Q: What does r2SCAN meta-GGA give for Ti15AuO32 (space group P-1, no. 2) (remark: the magnetic order is undecided)?
A: The magnetic moment per atom is 0.02 μB/atom.

Task: estimate the HSE06 hybrid DFT result for MnGaO3 (space group C2/m).
Answer: magnetic moment per atom 0.00 μB/atom

Q: What does r2SCAN meta-GGA give for Na2Sb2HTe2O12F (space group Imm2, no. 44)?
A: The magnetic moment per atom is 0.00 μB/atom.

Q: What does GGA-PBEsol give for AgBa (space group Cmcm, no. 63)?
A: The magnetic moment per atom is 0.00 μB/atom.

Task: estimate the BEEF-vdW result for La7Pd3 (space group P63mc).
Answer: magnetic moment per atom 0.00 μB/atom

Q: What does r2SCAN meta-GGA give for PaPdGa4Sn (space group P4/mmm)?
A: The magnetic moment per atom is 0.00 μB/atom.

Task: estimate the GGA-PBEsol result for Hf3ZrC4 (space group Pm-3m).
Answer: magnetic moment per atom 0.00 μB/atom

Q: What does r2SCAN meta-GGA give for Ti2Mg3H (space group Cmcm, no. 63)?
A: The magnetic moment per atom is 0.00 μB/atom.

Task: estimate the HSE06 hybrid DFT result for SrSO4 (space group I4_1/a, no. 88).
Answer: magnetic moment per atom 0.00 μB/atom

Q: What does GGA-PBEsol give for CuCsSiS3 (space group C2/m, no. 12)?
A: The magnetic moment per atom is 0.00 μB/atom.

Q: What does r2SCAN meta-GGA give for HfSi8N12 (space group P2_1/m, no. 11)?
A: The magnetic moment per atom is 0.00 μB/atom.

Task: estimate the r2SCAN meta-GGA result for Zr2InN2 (space group R3m, no. 160).
Answer: magnetic moment per atom 0.00 μB/atom

Task: estimate the r2SCAN meta-GGA result for GaNi8Si15 (space group F-43m, no. 216).
Answer: magnetic moment per atom 0.00 μB/atom

Q: What does HSE06 hybrid DFT give for NH4ZnF3 (space group P-4m2)?
A: The magnetic moment per atom is 0.00 μB/atom.

Task: estimate the HSE06 hybrid DFT result for Sr10O25As6 (space group P-6, no. 174).
Answer: magnetic moment per atom 0.00 μB/atom

Q: What does HSE06 hybrid DFT give for Gd3O(CO3)3(OH) (space group R32, no. 155) (remark: the magnetic order is undecided)?
A: The magnetic moment per atom is 0.00 μB/atom.

Task: estimate the r²SCAN+rVV10 result for Ca7Cd4As4Te5 (space group R-3m).
Answer: magnetic moment per atom 0.00 μB/atom

Q: What does r²SCAN+rVV10 give for Sn2Zn7Na2As8 (space group P4_2/nmc, no. 137)?
A: The magnetic moment per atom is 0.00 μB/atom.

Task: estimate the r2SCAN meta-GGA result for Rb2ZnO2 (space group Ibam).
Answer: magnetic moment per atom 0.00 μB/atom

Q: What does r²SCAN+rVV10 give for TiHg2Te4 (space group I-4, no. 82)?
A: The magnetic moment per atom is 0.00 μB/atom.

Q: What does HSE06 hybrid DFT give for WCs2NBr5 (space group I4mm, no. 107)?
A: The magnetic moment per atom is 0.00 μB/atom.

Task: estimate the r²SCAN+rVV10 result for NbRb3TeS3 (space group Pmc2_1, no. 26).
Answer: magnetic moment per atom 0.00 μB/atom

Task: estimate the r2SCAN meta-GGA result for AlHg2Pt5 (space group P4/mmm, no. 123).
Answer: magnetic moment per atom 0.00 μB/atom

Q: What does r²SCAN+rVV10 give for Na4P2S6 (space group C2/m)?
A: The magnetic moment per atom is 0.00 μB/atom.

Q: What does r2SCAN meta-GGA give for Bi2Ba8O11 (space group Cm, no. 8)?
A: The magnetic moment per atom is 0.00 μB/atom.

Task: estimate the r²SCAN+D4 result for Fr5SbTe4 (space group Cm, no. 8).
Answer: magnetic moment per atom 0.00 μB/atom

Q: What does r2SCAN meta-GGA give for FeBi3Sr2O12 (space group P-1, no. 2)?
A: The magnetic moment per atom is 0.00 μB/atom.

Q: What does r2SCAN meta-GGA give for Mo2V2O11 (space group P-1, no. 2)?
A: The magnetic moment per atom is 0.00 μB/atom.

Q: What does vdW-DF3-opt2 give for Tl3GeS3 (space group C2/m, no. 12)?
A: The magnetic moment per atom is 0.00 μB/atom.

Q: What does r²SCANh give for ReNb7B8O32 (space group I-42m, no. 121)?
A: The magnetic moment per atom is 0.00 μB/atom.

Q: What does r2SCAN meta-GGA give for V2GaO4 spinel (space group Fd-3m, no. 227) (remark: the magnetic order is undecided)?
A: The magnetic moment per atom is 0.00 μB/atom.

Q: What does HSE06 hybrid DFT give for TiHfBa2O6 (space group Fm-3m, no. 225)?
A: The magnetic moment per atom is 0.00 μB/atom.